Computed values

| Compound | Space group | Case | Functional | Result |
|---|---|---|---|---|
| corundum V2O3 | R-3c | -2% biaxial strain in the (10-10) plane | DFT-HSE06 | total magnetic moment per atom 0.8 μB/atom |
| SnHfBa4O8 | Cmmm | - | mBEEF | effective mass of electrons 0.57 m0 |
| AgRb2AsF6 | Fm-3m | - | DFT-PBEsol | lowest optical phonon frequency at Γ (imaginary shown as negative) -53.35 cm-1; average electronic part of the relative permittivity 3.119; isotropically averaged refractive index n(λ → ∞) 1.766; optical anisotropy Δn (ne − no) 0.000 |
| HfFeNiSi2 | I-4m2 | - | DFT-PBEsol | D(E) averaged from about 0.2 eV below to about 0.2 eV above EF 0.577 states/eV per atom |